Calculated properties

formula, case, theory, remark, result
α-cristobalite SiO2(101) with 4.9 single silanols per nm², "band of the antisymmetric C-H stretch of CH3 bonded to Si (4 modes per cell) at the reacting site after the step O-H* + SiMe2(NMe2)2 → O-SiMe2(NMe2)* + HNMe2, 1.6 nm² cell", rev-vdW-DF2, not checked against measurements; the product may have lower forms, "infrared intensity (per cell, field normal to the surface) 8.4 km/mol"
hydrogen-terminated silicon (100)-(2×1) with one hydrogen atom at each end of every dimer, "band of the Si-H stretch of SiH bonded to three Si (one mode per cell) at the reacting site after the step Si-H* + MoO2Cl2 → Si-MoO2Cl* + HCl, lateral cell size 1.2 nm²", PBEsol, "not checked against measurements; the product may have lower forms; rough, from few k-points", "infrared intensity (per cell, summed over both in-plane directions) 7.0 km/mol"